tetragonal Fe6CoPt2Ni3 (P4mm) by DFT (PBEsol) -> V/N 11.8 Å^3/atom
C2H4Sb4 (P21/c), +2% biaxial strain in the (010) plane by r²SCAN+D3(BJ) -> distance from carbon to the furthest atom in its first coordination sphere 2.312 Å, (010) out-of-plane strain -1.430 %
tetragonal YFeGa (P4/nmm), -2% isotropic strain within the (110) plane by r2SCAN meta-GGA -> density of states within about 0.2 eV of the Fermi energy 0.553 states/eV per atom, strain energy E_s 9.703 meV/atom, mean biaxial stress (tension positive) -4.156 GPa
rhombohedral CaPd4O8 (R-3m), +3% isotropic strain within the (0001) plane by r2SCAN meta-GGA (remark: doubtful) -> strain energy E_s 18.58 meV/atom
LiGeBiTe3 (P3m1) by DFT-LDA (remark: doubtful) -> static k value 96.2
tetragonal TiCo5Al4 (P4/mmm) by DFT (PBEsol) -> magnetic moment 0.04 Bohr magnetons per atom
hexagonal MnWP2 (P63/mmc) by DFT (PBEsol) -> ΔE_f -0.58 eV/atom
rhombohedral SrPbLa2CoTe2O12 (R3) by MACE-MPA-0 (machine-learned potential) -> bulk modulus B_0 100 GPa